Computed values

We ran optB86b-vdW on CrCuAl (P4/nmm) and found that its average DOS within approximately ±0.4 eV of the Fermi level is 0.470 states/eV per atom.

When a neutral missing Al atom (next to 4 Ag and 8 Al) in TiAgAl₂ (P4mm) (32-atom host supercell) is calculated with HISS, the average DOS within approximately ±0.4 eV of the Fermi level is 0.414 states/eV per atom.

When a neutral missing Al atom (next to 4 Al and 8 Mn) in Mn₂AgAl₃ (P4/mmm) (24-atom host supercell) is calculated with HSE12, the average DOS within approximately ±0.4 eV of the Fermi level is 0.255 states/eV per atom, the spin polarisation in the vicinity of the Fermi level is -10.08 %, the net magnetic moment of the simulation cell (spin only) is 27.84 μB and the maximum local spin moment is 3.781 μB.

We ran mTASK on Rh₂Si (Pnma) and found that its average DOS within approximately ±0.4 eV of the Fermi level is 0.588 states/eV per atom.

When Ir₂ZnGa (Cmmm) is calculated with optB88-vdW, the average DOS within approximately ±0.4 eV of the Fermi level is 0.266 states/eV per atom.

We ran r²SCAN+D3(BJ) on a Cd-on-Pd substitution in TiPdAu₆ (C2/m) (1 of 4 replaced) and found that its average DOS within approximately ±0.4 eV of the Fermi level is 0.524 states/eV per atom.

When a F-on-O substitution (site 1 of 2) in La₆CN₂O₃ (C2/m) (F doping level: 16.7%) is calculated with HSE06 hybrid DFT, the average DOS within approximately ±0.4 eV of the Fermi level is 0.239 states/eV per atom.

We ran r²SCAN+SOC on a Cu-on-Ru substitution in Nb₆RuIn (Pm3̄) (1 of 4 replaced) and found that its average DOS within approximately ±0.4 eV of the Fermi level is 0.852 states/eV per atom.

We ran r²SCAN-L on LaPt₄Ni (P6/mmm) and found that its average DOS within approximately ±0.4 eV of the Fermi level is 0.785 states/eV per atom.

We ran DFT-LDA on Ni₃Bi₂Se₂ (C2/m) and found that its average DOS within approximately ±0.4 eV of the Fermi level is 0.388 states/eV per atom.

We ran r2SCAN meta-GGA on an Al-on-Zn substitution in Ca₃Pt₇Zn₂ (C2/m) (1 of 6 replaced) and found that its average DOS within approximately ±0.4 eV of the Fermi level is 0.460 states/eV per atom.

When La₅Ag₂Sn (I4/mcm) is calculated with r2SCAN meta-GGA, the average DOS within approximately ±0.4 eV of the Fermi level is 1.193 states/eV per atom.

When SrMg₂Au (Cmcm) is calculated with r²SCAN+SOC, the average DOS within approximately ±0.4 eV of the Fermi level is 0.504 states/eV per atom.

When Ga substituting for Co in Co2FeAl (Fm-3m) (1 in 16) is calculated with HSE06 hybrid DFT, the average DOS within approximately ±0.4 eV of the Fermi level is 0.160 states/eV per atom, the spin polarisation in the vicinity of the Fermi level is 51.58 %, the net magnetic moment of the simulation cell (spin only) is 44 μB and the maximum local spin moment is 3.251 μB.

When ZrAuIn2 (P4/mmm) is calculated with DFT (PBEsol), the average DOS within approximately ±0.4 eV of the Fermi level is 0.415 states/eV per atom.

We ran DFT (PBEsol) on Sb substituting for Ge in inverse Heusler Mn2CoGe (F-43m) (1 in 8) (remark: doubtful) and found that its average DOS within approximately ±0.4 eV of the Fermi level is 0.770 states/eV per atom, its spin polarisation in the vicinity of the Fermi level is 65.94 %, its net magnetic moment of the simulation cell (spin only) is 25.01 μB and its maximum local spin moment is 2.699 μB.